DFT results

Within HSE06, TiPbKCl6 in Cc is found to have a computed least direct gap of 2.75 eV and a computed band gap with spin-orbit coupling of 2.68 eV. Within r2SCAN, Ga3Zn9Mo2 in P-3m1 is found to have a nearest neighbours (Mo–Ga) of 2.60 Å and a nearest neighbours (Zn–Zn) of 2.60 Å.